{"compound": "amorphous InGaZnO4 generated with a cooling rate of 270 K/ps", "system": "In atom (bonded to 4 O; to 5 O without the defect; 3.07 Å from the defect) at an O vacancy (charge +2; the missing O was bonded to 1 In and 2 Zn; nearest metals Zn at 2.6 Å, Zn at 2.7 Å, In at 3.1 Å, Zn at 3.5 Å and Ga at 3.6 Å)", "method": "r2SCAN", "remark": "such values missed their lab check, which had only other elements; a learned potential made the glass; includes a lasting rearrangement of the glass", "quadrupole coupling C_Q of ¹¹⁵In [MHz]": -298, "field-gradient asymmetry η": 0.61}
{"compound": "amorphous indium-zinc oxide (5:1 In:Zn)", "system": "In atom (bonded to 5 O; 3.66 Å from the defect) at an O vacancy holding one H (charge -1; as H on metal; the missing O was bonded to 3 In; nearest metals In at 1.9 Å, In at 2.0 Å, In at 2.4 Å, In at 2.7 Å and Zn at 4.0 Å)", "method": "HSE06 on r2SCAN geometries", "remark": "such values missed their lab check, which had only other elements; a learned potential made the glass; the structure isn't a minimum in HSE06; it may ionize in a larger cell; metals trap two of the electrons, and in HSE06 such forms are almost never as stable as charge +1", "quadrupole coupling C_Q of ¹¹⁵In [MHz]": -232}
{"compound": "In2O3 in the amorphous phase", "system": "In atom (bonded to 5 O at 2.07 to 2.32 Å) (the higher in coupling of 2 such), non-defective cell, melt-quench realization 2", "method": "r2SCAN", "remark": "such values missed their lab check, which had only other elements; a learned potential made the glass; the sign means little, as η is near 1", "quadrupole coupling C_Q of ¹¹⁵In [MHz]": 203, "field-gradient asymmetry η": 0.91}
{"compound": "amorphous In-Zn oxide (In:Zn = 2:1)", "system": "In atom (with a share of the trapped electrons; neighbours O at 2.16, 2.17, 2.31 and 2.36 Å; nearest metal In at 3.04 Å; 2.89 Å from the defect) at interstitial H (charge -1; as a hydroxyl; nearest metals In at 2.3 Å, Zn at 2.3 Å, In at 2.4 Å, In at 2.5 Å and In at 2.9 Å)", "method": "r2SCAN", "remark": "such values missed their lab check, which had only other elements; a learned potential made the glass; it may ionize in a larger cell; metals trap two of the electrons, and in HSE06 such forms are almost never as stable as charge +1; includes a lasting rearrangement of the glass", "quadrupole coupling C_Q of ¹¹⁵In [MHz]": 217, "field-gradient asymmetry η": 0.50}
{"compound": "amorphous mixed oxide of indium, gallium and zinc in the atomic proportions 5:1:3", "system": "In atom (bonded to 6 O; 3.48 Å from the defect) at interstitial H (charge -1; as a hydroxyl; nearest metals Zn at 2.6 Å, In at 2.6 Å, Zn at 3.0 Å, In at 3.0 Å and In at 3.2 Å)", "method": "HSE06 on r2SCAN geometries", "remark": "such values missed their lab check, which had only other elements; a learned potential made the glass; it may ionize in a larger cell; metals trap two of the electrons, and in HSE06 such forms are almost never as stable as charge +1; includes a lasting rearrangement of the glass", "quadrupole coupling C_Q of ¹¹⁵In [MHz]": -174}
{"compound": "amorphous mixed oxide of indium, gallium and zinc in the atomic proportions 1:3:2", "system": "In atom (neighbours O at 2.06, 2.12, 2.15 and 2.17 Å; H at 1.82 Å; nearest metal Zn at 2.95 Å; 1.82 Å from the defect) at interstitial H (charge -1; as H on metal; nearest metals In at 1.8 Å, Ga at 2.7 Å, Ga at 2.7 Å, Zn at 2.8 Å and Zn at 2.9 Å)", "method": "r2SCAN", "remark": "such values missed their lab check, which had only other elements; a learned potential made the glass; usually not the lowest form at this charge", "quadrupole coupling C_Q of ¹¹⁵In [MHz]": -253, "field-gradient asymmetry η": 0.40}
{"compound": "amorphous indium-zinc oxide (1:2 In:Zn)", "system": "In atom (bonded to 6 O; 2.81 Å from the defect) at interstitial H (charge +1; as a hydroxyl; nearest metals Zn at 2.4 Å, Zn at 2.6 Å, Zn at 2.6 Å, In at 2.7 Å and In at 2.8 Å)", "method": "r2SCAN", "remark": "such values missed their lab check, which had only other elements; a learned potential made the glass", "quadrupole coupling C_Q of ¹¹⁵In [MHz]": -260, "field-gradient asymmetry η": 0.63}
{"compound": "amorphous mixed oxide of indium, gallium and zinc in the atomic proportions 2:1:1", "system": "In atom (bonded to 5 O at 2.06 to 2.43 Å), non-defective cell, melt-quench realization 3", "method": "r2SCAN", "remark": "such values missed their lab check, which had only other elements; a learned potential made the glass", "quadrupole coupling C_Q of ¹¹⁵In [MHz]": 230, "field-gradient asymmetry η": 0.38}